1. alpha-aluminium oxide in R3̄c, nearest-neighbor F_O–F_O pair, in the q = -2 charge state: r2SCAN (remark: the vacancy's electrons may be shared out unevenly) Bader atomic charge at a single Al site (distance to defect centre: 1.7 Å) 1.20 e, Bader atomic charge at a single Al site (distance to defect centre: 1.8 Å) 2.41 e, Bader atomic charge at a single Al site (distance to defect centre: 1.9 Å) 2.52 e, Bader atomic charge at a single Al site (distance to defect centre: 2.3 Å) 2.12 e, Bader atomic charge at a single O site (distance to defect centre: 2.5 Å) -1.68 e, Bader atomic charge at a single O site (distance to defect centre: 2.6 Å) -1.65 e